{"formula": "CuInW2O8", "sg": "C2/c, #15", "xc": "r2SCAN meta-GGA", "highest polar longitudinal frequency [cm-1]": 853}
{"formula": "Ag2GeTe2Se", "sg": "Cmc2_1, #36", "xc": "r2SCAN and r2SCAN+rVV10", "highest polar longitudinal frequency [cm-1]": 249}
{"formula": "TlSmSe2", "sg": "R-3m, #166", "xc": "r2SCAN and r2SCAN+rVV10", "highest polar longitudinal frequency [cm-1]": 197}
{"formula": "LaMgMnSnO6", "sg": "Pc, #7", "xc": "r2SCAN+U and HSE06", "highest polar longitudinal frequency [cm-1]": 756}
{"formula": "Cs2WBr6", "sg": "Fm-3m, #225", "xc": "r2SCAN+U+rVV10 and HSE06", "highest polar longitudinal frequency [cm-1]": 225}
{"formula": "GeRuSe", "sg": "Pmn2_1, #31", "xc": "r2SCAN meta-GGA", "highest polar longitudinal frequency [cm-1]": 316}
{"formula": "Al2GeTe4", "sg": "I-4, #82", "xc": "r2SCAN and r2SCAN+rVV10", "highest polar longitudinal frequency [cm-1]": 329}
{"formula": "CrTi2F9", "sg": "C2", "xc": "r2SCAN+U and HSE06", "highest polar longitudinal frequency [cm-1]": 719}